Calculated properties

C9H10AgNO2 (space group No. 4)
functional: r²SCAN+rVV10
electron density of states mass: 4.9 m_e
effective density of conduction states at 300 K: 2.7e+20 per cm³
distance to the next conduction band: 0.02 eV
hole mass: 3.4 m_e
hole density of states mass: 4.3 m_e
effective density of valence states at 300 K: 2.2e+20 per cm³